Calculated properties

HSE predicts that iodine substituting for antimony (ISb) in cubic AlSb (with the pure elements as reservoirs) (remark: not checked against measurements) has an E_form (E_F at midgap) of 1.83 eV, a stable charge state q at midgap E_F of 2 e, an E_f(q = +2, E_F = E_VBM) of 0.07 eV, an E_f(q = 0, E_F = E_VBM) of 2.46 eV and an E_f(q = -2, E_F = E_VBM) of 5.96 eV.
HSE gives Nb on C's site in Si2CN4 in Aea2 (with the pure elements as reservoirs) (remark: a hybrid suits this metal reservoir poorly; not checked against measurements) an E_form (E_F at midgap) of 1.37 eV, a stable charge state q at midgap E_F of 1 e, an E_f(q = +2, E_F = E_VBM) of -1.91 eV, an E_f(q = +1, E_F = E_VBM) of -1.52 eV, an E_f(q = -1, E_F = E_VBM) of 5.06 eV and an E_f(q = -3, E_F = E_VBM) of 14.00 eV.
rev-vdW-DF2 with HSE06 band edges gives Be on As's site in monoclinic As2Se3 in P21/c (on the 4e site with 3 Se neighbours at a mean 2.42 Å, with the pure elements as reservoirs) (remark: not checked against measurements) an E_form (E_F at midgap) of -0.32 eV and a stable charge state q at midgap E_F of -1 e.
rev-vdW-DF2 with HSE06 band edges predicts that arsenic substituting for gallium (AsGa) in AlGaSb2 in P-4m2 (an ordered alloy, with the pure elements as reservoirs) (remark: not checked against measurements) has an E_form (E_F at midgap) of 1.44 eV and a stable charge state q at midgap E_F of 0.00 e.
rev-vdW-DF2 with HSE06 band edges gives rhenium substituting for cadmium (ReCd) in wurtzite CdSe (with the pure elements as reservoirs) (remark: not checked against measurements) an E_form (E_F at midgap) of 3.82 eV and a stable charge state q at midgap E_F of 1 e.
r2SCAN with HSE06 band edges predicts that strontium substituting for aluminum (SrAl) in Al3GaP4 in P-43m (an ordered alloy, with the pure elements as reservoirs) (remark: not converged with the cell's size; not checked against measurements) has an E_form (E_F at midgap) of 2.00 eV and a stable charge state q at midgap E_F of -1 e.
HSE predicts that silicon substituting for oxygen (SiO) in wurtzite OZn (with the pure elements as reservoirs) (remark: not checked against measurements) has an E_form (E_F at midgap) of 2.74 eV, a stable charge state q at midgap E_F of 4 e, an E_f(q = +4, E_F = E_VBM) of -2.35 eV and an E_f(q = +2, E_F = E_VBM) of 1.42 eV.
r2SCAN+rVV10 with HSE06 band edges predicts that Pd on Zn's site in MgZnSe2 in P-4m2 (an ordered alloy, with the pure elements as reservoirs) (remark: not checked against measurements) has an E_form (E_F at midgap) of 2.59 eV and a stable charge state q at midgap E_F of 0.00 e.
rev-vdW-DF2 with HSE06 band edges gives niobium substituting for yttrium (NbY) in YAG (Al5O12Y3) in Ia-3d (with the pure elements as reservoirs) (remark: not checked against measurements) an E_form (E_F at midgap) of 3.70 eV and a stable charge state q at midgap E_F of 1 e.
HSE gives hydrogen substituting for arsenic (HAs) in Al4AsSb3 in P-43m (an ordered alloy, with the pure elements as reservoirs) (remark: not checked against measurements) an E_form (E_F at midgap) of 3.81 eV, a stable charge state q at midgap E_F of 0.00 e, an E_f(q = +2, E_F = E_VBM) of 2.67 eV, an E_f(q = 0, E_F = E_VBM) of 3.81 eV and an E_f(q = -2, E_F = E_VBM) of 5.99 eV.
HSE predicts that interstitial nitrogen (N_i) in rhombohedral AlLaO3 (with the pure elements as reservoirs) (remark: a lower state may be missing; not checked against measurements) has an E_form (E_F at midgap) of 5.72 eV, a stable charge state q at midgap E_F of -1 e, an E_f(q = +3, E_F = E_VBM) of 0.91 eV, an E_f(q = +2, E_F = E_VBM) of 2.13 eV, an E_f(q = 0, E_F = E_VBM) of 5.79 eV and an E_f(q = -1, E_F = E_VBM) of 8.46 eV.
r2SCAN with HSE06 band edges gives silver substituting for aluminum (AgAl) in AlGa3P4 in P-43m (an ordered alloy, with the pure elements as reservoirs) (remark: not checked against measurements) an E_form (E_F at midgap) of 3.03 eV and a stable charge state q at midgap E_F of -2 e.
r2SCAN with HSE06 band edges gives silver substituting for titanium (AgTi) in rhombohedral BaO3Ti (with the pure elements as reservoirs) (remark: not checked against measurements) an E_form (E_F at midgap) of 10.33 eV and a stable charge state q at midgap E_F of -2 e.
rev-vdW-DF2 with HSE06 band edges predicts that lithium substituting for aluminum (LiAl) in Al2AsSb in P-4m2 (an ordered alloy, with the pure elements as reservoirs) (remark: not checked against measurements) has an E_form (E_F at midgap) of 0.91 eV and a stable charge state q at midgap E_F of -1 e.
r2SCAN with HSE06 band edges gives Cl on S's site in Zn4SeS3 in P-43m (an ordered alloy, with the pure elements as reservoirs) (remark: not checked against measurements) an E_form (E_F at midgap) of 0.07 eV and a stable charge state q at midgap E_F of 1 e.
HSE predicts that gallium substituting for antimony (GaSb) in BiSbTe3 in P2/m (an ordered alloy, with the pure elements as reservoirs) (remark: an unsure finite-size correction; not checked against measurements) has an E_form (E_F at midgap) of -0.16 eV, a stable charge state q at midgap E_F of 0.00 e and an E_f(q = 0, E_F = E_VBM) of -0.16 eV.
r2SCAN with HSE06 band edges gives bromine substituting for oxygen (BrO) in B-Nb2O5 (on the 4e site with 2 Nb neighbours at a mean 1.93 Å, with the pure elements as reservoirs) (remark: not checked against measurements) an E_form (E_F at midgap) of 2.75 eV and a stable charge state q at midgap E_F of 1 e.
rev-vdW-DF2 with HSE06 band edges gives interstitial Pt in zinc-blende GaSb in F-43m (with the pure elements as reservoirs) (remark: an unsure finite-size correction; a lower state may be missing; not checked against measurements) an E_form (E_F at midgap) of 1.21 eV and a stable charge state q at midgap E_F of 0.00 e.
rev-vdW-DF2 with HSE06 band edges predicts that Ge on Al's site in Al8SbAs7 in F-43m (an ordered alloy, on the 16e site with 3 As + 1 Sb neighbours at a mean 2.49 Å, with the pure elements as reservoirs) (remark: not checked against measurements) has an E_form (E_F at midgap) of 1.05 eV and a stable charge state q at midgap E_F of 1 e.
r2SCAN+rVV10 with HSE06 band edges gives interstitial chromium (Cr_i) in galena (PbS) (with the pure elements as reservoirs) (remark: a lower state may be missing; not checked against measurements) an E_form (E_F at midgap) of 1.04 eV and a stable charge state q at midgap E_F of 1 e.
HSE predicts that Mn on Zn's site in zinc-blende ZnS in F-43m (with the pure elements as reservoirs) (remark: a hybrid suits this metal reservoir poorly; not checked against measurements) has an E_form (E_F at midgap) of -0.84 eV, a stable charge state q at midgap E_F of 0.00 e and an E_f(q = 0, E_F = E_VBM) of -0.84 eV.
r2SCAN with HSE06 band edges gives interstitial sodium (Na_i) in AlAs8Ga7 in F-43m (an ordered alloy, with the pure elements as reservoirs) (remark: a lower state may be missing; not checked against measurements) an E_form (E_F at midgap) of 0.60 eV and a stable charge state q at midgap E_F of 1 e.
HSE predicts that interstitial palladium (Pd_i) in luzonite AlAs4Ga3 (an ordered alloy, with the pure elements as reservoirs) (remark: a lower state may be missing; a hybrid suits this metal reservoir poorly; not checked against measurements) has an E_form (E_F at midgap) of 0.79 eV, a stable charge state q at midgap E_F of 0.00 e, an E_f(q = +1, E_F = E_VBM) of 0.71 eV and an E_f(q = 0, E_F = E_VBM) of 0.79 eV.
r2SCAN with HSE06 band edges predicts that interstitial hydrogen (H_i) in MgO2Zn in Pmc21 (an ordered alloy, with the pure elements as reservoirs) (remark: a lower state may be missing; not checked against measurements) has an E_form (E_F at midgap) of -0.15 eV and a stable charge state q at midgap E_F of 1 e.